Computed values

Pb5CdS6 [C2/m] / WC / calculated band gap: 0.72 eV
ordered GaTe0.25Se0.25S0.5 [P3m1], +0.8% biaxial strain in the (0001) plane / HSE06@PBE / calculated band gap: 0.86 eV
LiMn2N2F2 [Cm], -0.5% biaxial strain in the (001) plane / GGA-PBE (remark: not the ground state; doubtful) / calculated band gap: 0.17 eV
GeSi5 [C2/m] / HSE06@PBE / calculated band gap: 1.09 eV
W2O3S3 [Cmm2], +1% uniaxial strain along [010], other dimensions held / r²SCAN+D3(BJ) / calculated band gap: 0.00 eV
Ga2B2N3As [Pmm2], at 2 GPa / HSE06@PBE / calculated band gap: 1.43 eV
In6WO12 [R-3], +2% uniaxial strain along [11-20], other dimensions held / GGA-PBEsol / calculated band gap: 1.93 eV
laurite (ruthenium disulphide), at 6 GPa / GGA-PBEsol / calculated band gap: 0.48 eV; vs experiment: RuS2 (pyrite, Pa-3): band gap 1.25 eV (n-type)
Nb3CN2 [P-3m1] / revPBE / calculated band gap: 0.00 eV
Si9C [Imm2], +6.75% shear strain between [001] and [010] / GFN1-xTB (tight binding) (remark: doubtful: so small a gap may close between the k-points) / calculated band gap: 0.08 eV
rutile FeF2 [P42/mnm], +3.38% shear strain between [110] and [001] / r²SCAN+rVV10 / calculated band gap: 1.26 eV
MoH [P42/mmc], on the lattice of TiH / WC / calculated band gap: 0.00 eV